Computed values

bare Co(0001) surface, surface Co atom (bonded to 9 Co, and to B and Cl of the adsorbate; 0.1 Å above the adsorbate-free surface's top heavy atom; one of 3 alike) beside the adsorbed product of the step BCl3 → BCl2* + Cl*, coverage 1.19 per nm²
functional: PBEsol ΔSCF on r²SCAN+rVV10 geometries
remark: its lab check passed, but had no case like this; its calibration, in a metal, may not carry over; the product may have lower forms; about the mean of a spin-split line
binding energy of the Co 2p3/2 photoemission line (zero at the Fermi level, calibrated using one measured line): 778.27 eV